Calculated properties

HgZnCoF6 in P-31c by r²SCAN+U shifted to the HSE06 gap → calculated absorption onset relative to the band gap 1.21 eV, direct optical absorption onset E_onset at 10 μm⁻¹ 4.99 eV, direct contribution to the absorption coefficient at 589 nm 0.00 per μm, theoretical maximum power conversion efficiency of a 0.5 μm thick solar cell from direct absorption 2.6 %
Cu2O24P6SbTi3 in R3 by r²SCAN+U shifted to the HSE06 gap → calculated absorption onset relative to the band gap 0.00 eV, direct optical absorption onset E_onset at 10 μm⁻¹ 1.34 eV, direct contribution to the absorption coefficient at 589 nm 24 per μm, theoretical maximum power conversion efficiency of a 0.5 μm thick solar cell from direct absorption 30.7 %